DFT results

r2SCAN predicts that Ti-doped tetragonal ZrO₂ (P42/nmc) with 12.5% of the cation sites substituted (film constrained in plane to the (001) net of the polar phase, biaxially strained by -2%, own lowest-energy orientation, alloy modeled by one Zr₂₈Ti₄O₆₄ SQS) (remark: not checked against measurements; the tetragonal cell is distorted, and is tetragonal only on average) has a ⟨ε∞⟩ of 5.22.
r2SCAN predicts that tetragonal (P42/nmc) Hf0.5Zr0.5O2 with Gd on 18.8% of the cation sites and compensating vacancies on 4.69% of the O sites (stress-free, one quasi-random Hf13Zr13Gd6O61 cell) (remark: not checked against measurements; the tetragonal cell is distorted, and is tetragonal only on average; nearer to cubic than to tetragonal) has a ⟨ε∞⟩ of 4.74.
LDA predicts that Be-doped, O-deficient tetragonal HfO₂ (P42/nmc) with Be on 3.12% of cation sites and compensating vacancies on 1.56% of O sites (film constrained in plane to the (111) net of the polar phase, biaxially strained by +2%, own lowest-energy orientation, alloy modeled by one Hf₃₁BeO₆₃ SQS) (remark: not checked against measurements; the tetragonal cell is distorted, and is tetragonal only on average) has a ⟨ε∞⟩ of 5.05.
HSE06 gives monoclinic (P21/c) ZrO2 with Fe on 6.25% of the cation sites and compensating vacancies on 1.56% of the O sites (stress-free, one quasi-random Zr30Fe2O63 cell) (remark: not checked against measurements) a ⟨ε∞⟩ of 4.53.
r²SCAN+rVV10 gives tetragonal (P42/nmc) HfO2 with Ba on 3.12% of the cation sites and compensating vacancies on 1.56% of the O sites (clamped to the polar phase's (111) plane at 0% biaxial strain, in its own lowest orientation, one quasi-random Hf31BaO63 cell) (remark: not checked against measurements; the tetragonal cell is distorted, and is tetragonal only on average) a ⟨ε∞⟩ of 4.75.
PBEsol predicts that polar orthorhombic (Pca21) HfO2 with In on 12.5% of the cation sites and Nb on 12.5% of the cation sites (stress-free, one quasi-random Hf24In4Nb4O64 cell) (remark: not checked against measurements) has a ⟨ε∞⟩ of 5.39.
HSE06 gives polar orthorhombic (Pca2_1) ZrO₂, Al on 6.25% of cation sites, Y on 6.25% of cation sites, compensating O vacancies on 3.12% of O sites (zero stress, one Zr₂₈Al₂Y₂O₆₂ special quasirandom structure (SQS)) (remark: not checked against measurements; a more distorted form of the stress-free polar phase is lower) a ⟨ε∞⟩ of 4.48.
HSE06 predicts that ZrO₂:Al (12.5 cat%) in the monoclinic P21/c phase with compensating V_O on 3.12% of sites (zero stress, one Zr₂₈Al₄O₆₂ special quasirandom structure (SQS)) (remark: not checked against measurements) has a ⟨ε∞⟩ of 4.33.